Computed values

* gaseous PCl2(NiPr2)⁻, doublet, anion of: dichloro(diisopropylamino)phosphine: ωB97X-D3(BJ) Hirshfeld α−β spin population on the diisopropylamido ligand 0.12